Computed values

Within rev-vdW-DF2, the reaction Mo(CO)2* → Mo(CO)* + CO* on Mo(321) (remark: this method missed its lab check; the saddle has no imaginary mode on a rigid slab) is found to have a barrier height from the adsorbed reactant to the transition state of 0.65 eV.
BH2Cl* → BHCl* + H* on Ir(111) was studied in RPBE//rev-vdW-DF2 (remark: only an estimate, as no saddle converged), where its barrier height from the adsorbed reactant to the transition state equals 0.22 eV and its transition-state energy referenced to the vapor-phase reactant equals -1.01 eV.
the reaction Rh(C2H4)2(Cp)* → Rh(cyclo[CCHCHCHCH])(C2H4)2* + H* on Rh(111) precovered with 1.3 (Cp) per nm² (slab area 1.57 × 10⁻¹⁴ cm² per cell) was studied in RPBE//rev-vdW-DF2 (remark: the reactant is unbound in this method, so this means little), where its barrier height from the adsorbed reactant to the transition state equals 0.52 eV.
Within optB88-vdW//rev-vdW-DF2, O atom transfer from adsorbed HCO to the Si-terminated Mo3Si(110) surface, leaving CH* (remark: the same calculation in rev-vdW-DF2 missed its lab check) is found to have a barrier height from the adsorbed reactant to the transition state of 0.40 eV.